Computed values

anatase TiO2 (I41/amd) by r2SCAN → hole mass (harmonic mean over directions) 1.506 m_e [observed: hole mass 0.8 m_e (anatase)]
MnFePtPd (Pmmm) by PBEsol → largest spin moment on one atom 3.414 μB
O$_8$TiZr$_3$ (P4/mmm, tetragonal) by PBEsol → hole mass (harmonic mean over directions) 0.636 m_e
Mg2ZnO3 (P-3m1), +2.4% biaxial strain in the (0001) plane, other dimensions held by PBEsol → calculated smallest direct gap 2.689 eV